First-principles data

compound	case	method	remark	segregation energy from an interstitial site in bulk NiSi2 (negative if bound) (most stable site) [eV]
interstitial F atom at the commensurate interface between the Si-terminated (111) surfaces of NiSi2 and 3C-SiC	one solute atom per 1.13 nm², matched at 9:13 surface cells, rotated by 13.9°, SiC strained by 2.9% and 2.9%	PBEsol	not checked against measurements; an idealized interface, with no sites tried inside the SiC	-1.81